At the r²SCAN level, lead metastannate [No. 148] (at p = 3 GPa) shows a unit-cell edge length a of 5.433 angstrom, a unit-cell edge length c of 18.41 angstrom, a crystallographic density Dx of 7.915 g/cm³, a mean nearest-neighbour distance of 2.101 angstrom, a smallest first-neighbour distance of tin of 2.057 angstrom and a longest Sn–neighbour distance in the first coordination sphere of 2.070 angstrom. In the lab, PbSnO3 (phase not stated) at ambient pressure shows a density of 8.1 g/cm³.
At the PET-OMAD-S (machine-learned potential) level, TiRuZnSn [No. 119] shows a cell volume per atom of 16 Å³/atom.